Simulation summary

Formula & Symmetry & Case & Functional & Remark & Result & measured \\
\hline
Li$_2$TaTe$_2$ & P$\bar{4}$m2, no. 115 & - & GGA-PBE & - & density of states within about 0.2 eV of the Fermi energy 0.804 states/eV per atom & - \\
Te2Ta2S9 & Fdd2 & - & GGA-PBEsol & - & enthalpy of formation -0.4 eV atom⁻¹ & - \\
Li2H6SeSO10 & P1 & +1.6% biaxial strain in the (010) plane & r2SCAN+D3(BJ)-ATM & doubtful: this method may have relaxed the cell to another structure than the given one & directionally averaged hole effective mass (harmonic mean) 4.381 mₑ; energy difference ΔE with respect to the unstrained lattice 0.986 meV/atom; mean in-plane normal stress in the tension-positive convention 1.030 GPa & - \\
In$_2$Sb$_2$SeTe$_5$ & Cm, no. 8 & - & GGA-PBEsol & - & average In-site bond length (6 nearest neighbors) 3.004 Å & - \\
Rb$_3$As$_5$O$_9$ & P31m, no. 157 & - & LDA & doubtful: it includes the strain energy of another functional's geometry & enthalpy of formation -1.5 eV atom⁻¹ & - \\
RbMg$_4$ScAs$_4$ & P2/m, no. 10 & biaxial ε$_∥$ = +1%, (001) plane & GGA-PBEsol & - & unit-cell parameter a 7.127 Å; b-axis lattice constant 4.367 Å; unit-cell parameter c 7.596 Å; mass density 3.704 g/cm3; avg. NN distance r$_{NN}$ 2.695 Å; shortest Rb–X distance (X in the first shell) 3.155 Å & - \\
CdI2-type PtSe$_2$ & - & biaxial ε$_∥$ = -1.5%, (0001) plane & rev-vdW-DF2 & - & density of states within about 0.2 eV of the Fermi energy 0.185 states/eV per atom; energy difference ΔE with respect to the unstrained lattice 5.003 meV/atom; mean in-plane normal stress in the tension-positive convention -2.533 GPa & - \\
ZnSe & - & - & GW (G₀W₀@LDA) & - & calculated energy gap 2.1 eV & band gap = 2.7 eV (zincblende, 298 K) \\
Sn3S2Se4 & P-3m1 & P-3m1 order with 17% unlike pairs & TPSS & doubtful: it includes the strain energy of another functional's geometry & enthalpy of formation -0.4 eV atom⁻¹ & - \\
Pd$_3$Cu$_3$Sn$_2$ & Pmm2, no. 25 & - & SevenNet-l3i5 (machine-learned potential) & without LO-TO splitting & top zone-centre optical mode 194 cm-1 & - \\
gamma-P$_3$N$_5$ & Imm2, no. 44 & - & r²SCAN & - & calculated minimum direct energy gap 3.835 eV & - \\
Sn$_2$PbSi & R3m, no. 160 & - & SevenNet-l3i5 (machine-learned potential) & - & K$_0$ 41 GPa & - \\
PtSn$_2$S$_6$ & P$\bar{3}$m1, no. 164 & - & r²SCAN & - & directionally averaged hole effective mass (harmonic mean) 1.617 mₑ & - \\
WMoN$_2$ & Imm2, no. 44 & biaxial ε$_∥$ = -0.8%, (010) plane & r²SCAN & - & maximum first-shell Mo–neighbour separation r$_{max}$ 2.197 Å; (010) out-of-plane strain 0.504 % & - \\
Hf$_2$SSe$_3$ & - & 2D slab & HSE06 & - & calculated minimum direct energy gap 1.531 eV & - \\
CdZnSeTe & R3m, no. 160 & [1$\bar{1}$00] axis strained uniaxially by +0.5% & GGA-PBEsol & - & unit-cell parameter a 4.314 Å; unit-cell parameter c 21.00 Å; mass density 5.677 g/cm3; avg. NN distance r$_{NN}$ 2.538 Å; shortest Cd–X distance (X in the first shell) 2.642 Å; maximum first-shell Cd–neighbour separation r$_{max}$ 2.803 Å & - \\